Calculated properties

crystal	symmetry	system	observed	theory	bulk elastic modulus [GPa]
PaRu2In	Fm-3m	-	-	DFT (PBEsol)	190
CuPd2Pt3	P-3m1	-	-	PET-OMat-S (machine-learned potential)	203
Cd3SSeTe	Imm2	-	-	MACE-MPA-0 (machine-learned potential)	41
Sc2LaO4	Cmcm	-	-	DFT (PBEsol)	170
Na2H4ScO4Cl	P4/nmm	-	-	DFT (PBEsol)	31
Zn2Au2LaCd	C2/m	on the lattice of MgLaAu2Zn2	-	SevenNet-l3i5 (machine-learned potential)	77
Bi3O4Br	P4/mmm	-	-	DFT (r2SCAN)	69
GaZn2AuCa	I4mm	-	-	DFT (PBEsol)	73
Tl3RbI4	Cmmm	-	-	DFT (r2SCAN)	15
pyrite-type silicon dioxide	Pa-3	-	SiO2 (amorphous, fused silica): bulk modulus = 38 GPa	DFT (PBEsol)	331
Ag6Au2As	Immm	-	-	PET-OMAD-S (machine-learned potential)	116
Sn2Cu3Co3	Amm2	-	-	PET-OMat-S (machine-learned potential)	131
Sn2Cr3S8	C2/m	-	-	MACE-MPA-0 (machine-learned potential)	55
Ni9FeMn2	P-3m1	-	-	PET-OMat-S (machine-learned potential)	182
Al3MgSr	I-4m2	-	-	hybrid DFT (HSE06)	51
In2LaNaI6	R3	-	-	DFT (PBEsol)	14
vacancy-ordered double perovskite cesium hexachlorotellurate	-	-	-	CHGNet 0.3.0 (machine-learned potential)	7
CuAuSr2P2	P-6m2	on the lattice of Sr2NiCuP2	-	DFT (r2SCAN)	109
Cd5HgS4Te2	P3m1	-	-	DFT (r2SCAN)	52
AgPt4La	F-43m	-	-	DFT (r2SCAN)	170
Al3Ga2PdLi3	P-62m	-	-	PET-MAD-S 1.6 (machine-learned potential)	64
Hf3Si3N8	R3	-	-	PET-OMat-S (machine-learned potential)	162
Tl5Ag	P4/mmm	-	-	DFT (PBEsol)	40
Au3Ag2MgSr	C2	-	-	DFT (PBEsol)	89
C2H14F4O5SeZr	P-1	-	-	rVV10	23
perovskite KTO	-	-	bulk modulus = 230 GPa	BLYP	177
Rh7Ir	Fm-3m	-	-	DFT (r2SCAN)	295
Al6BSb7	R3m	-	-	PET-OMat-S (machine-learned potential)	52
Ba2GeTe3	P-3m1	-	-	DFT (PBEsol)	38
In2Sc2As3F3	C2	-	-	PET-MAD-S 1.6+D3(BJ) (machine-learned potential)	47
AlCu4Co2	R3m	-	-	EAM (force field)	105
Ir3CoLa2B4C2	C222	-	-	SevenNet-l3i5 (machine-learned potential)	215